Calculated properties

formula & symmetry & case & method & remark & result \\
\hline
tetragonal NaHF2 & I4/mcm & CB electrons & HSE06 + spin-orbit coupling & - & Seebeck coefficient S at T = 900 K and doping concentration 1e+18 cm⁻³ -562 μV K⁻¹; Seebeck coefficient S at T = 900 K and doping concentration 1e+19 cm⁻³ -365 μV K⁻¹; Seebeck coefficient S at T = 900 K and doping concentration 1e+20 cm⁻³ -179 μV K⁻¹ \\
Na2C2O4 & P21/c & holes & r²SCAN + spin-orbit coupling & The holes are so heavy that they may hop rather than move in bands, which the calculation assumes & Seebeck coefficient S at T = 900 K and doping concentration 1e+18 cm⁻³ 874 μV K⁻¹; Seebeck coefficient S at T = 900 K and doping concentration 1e+19 cm⁻³ 676 μV K⁻¹; Seebeck coefficient S at T = 900 K and doping concentration 1e+20 cm⁻³ 477 μV K⁻¹; Seebeck coefficient S at T = 900 K and doping concentration 1e+21 cm⁻³ 277 μV K⁻¹ \\
rhombohedral Nb2Ba4TeO12 & R3m & CB electrons & r²SCAN + spin-orbit coupling & - & Seebeck coefficient S at T = 900 K and doping concentration 1e+18 cm⁻³ -796 μV K⁻¹; Seebeck coefficient S at T = 900 K and doping concentration 1e+19 cm⁻³ -598 μV K⁻¹; Seebeck coefficient S at T = 900 K and doping concentration 1e+20 cm⁻³ -400 μV K⁻¹; Seebeck coefficient S at T = 900 K and doping concentration 1e+21 cm⁻³ -205 μV K⁻¹ \\
cubic antiperovskite Ca3GeO & Pm-3m & holes & HSE06 + spin-orbit coupling & - & Seebeck coefficient S at T = 900 K and doping concentration 1e+18 cm⁻³ 136 μV K⁻¹; Seebeck coefficient S at T = 900 K and doping concentration 1e+19 cm⁻³ 299 μV K⁻¹; Seebeck coefficient S at T = 900 K and doping concentration 1e+20 cm⁻³ 162 μV K⁻¹ \\
rock salt RbBr & - & holes & HSE06 + spin-orbit coupling & - & Seebeck coefficient S at T = 900 K and doping concentration 1e+18 cm⁻³ 828 μV K⁻¹; Seebeck coefficient S at T = 900 K and doping concentration 1e+19 cm⁻³ 629 μV K⁻¹; Seebeck coefficient S at T = 900 K and doping concentration 1e+20 cm⁻³ 431 μV K⁻¹; Seebeck coefficient S at T = 900 K and doping concentration 1e+21 cm⁻³ 238 μV K⁻¹ \\
orthorhombic NbO2I & Pnma & holes & r²SCAN + spin-orbit coupling & The undoped crystal's own electrons and holes change the coefficient by 10 μV/K or more up to 10¹⁸ per cm³ at 900 K, and the second set's often at heavier doping and lower temperature too. Those values hang on the gap, and on giving electrons and holes the same relaxation time. r2SCAN usually makes a gap too narrow. HSE06 gives these bands a gap of 1.67 eV & Seebeck coefficient S at T = 900 K and doping concentration 1e+18 cm⁻³ 625 μV K⁻¹; Seebeck coefficient S at T = 900 K and doping concentration 1e+19 cm⁻³ 532 μV K⁻¹; Seebeck coefficient S at T = 900 K and doping concentration 1e+20 cm⁻³ 336 μV K⁻¹; Seebeck coefficient S at T = 900 K and doping concentration 1e+21 cm⁻³ 150 μV K⁻¹ \\
cubic ScRb3F6 & Fm-3m & CB electrons & r²SCAN + spin-orbit coupling & - & Seebeck coefficient S at T = 900 K and doping concentration 1e+18 cm⁻³ -554 μV K⁻¹; Seebeck coefficient S at T = 900 K and doping concentration 1e+19 cm⁻³ -358 μV K⁻¹; Seebeck coefficient S at T = 900 K and doping concentration 1e+20 cm⁻³ -172 μV K⁻¹ \\
triclinic In3ZnAsTe4 & P1 & CB electrons & r²SCAN + spin-orbit coupling & - & Seebeck coefficient S at T = 900 K and doping concentration 1e+18 cm⁻³ -405 μV K⁻¹; Seebeck coefficient S at T = 900 K and doping concentration 1e+19 cm⁻³ -236 μV K⁻¹; Seebeck coefficient S at T = 900 K and doping concentration 1e+20 cm⁻³ -158 μV K⁻¹ \\